DFT results

Task: estimate the PBE+D3(BJ) result for a sheet of Bi4SeS5 (Pm) (3 layers) (remark: doubtful).
Answer: electron affinity χ 5.10 eV

Task: estimate the GGA-PBE result for V substituting for W in WMoB4 (P-6m2) (25% V).
Answer: N(E) within ~0.4 eV of EF 0.311 states/eV per atom